Calculated properties

[rev-vdW-DF2] Pb₂HgS₂I₂ [C2/m]: formation enthalpy = -0.6 eV per atom